First-principles data

IrSb3 (Im-3) by r2SCAN => first moment of the normalized iridium partial phonon density of states 143 cm⁻¹, first moment of the normalized antimony partial phonon density of states 149 cm⁻¹